TASK gives interstitial H near the interface of amorphous HfO2 on amorphous In2O3 (6.8 Å into the amorphous In2O3 from interface 2, bonded to 1 O at charge +1, bonded to 2 In at charge -1) (remark: one site in one model; a metastable level in HSE06; not converged with the cell's size; its depth differs with its charge; the same calculation in HSE06 missed its lab check) an E(0/-1) − E_V, with E_V of amorphous In2O3 of 0.79 eV.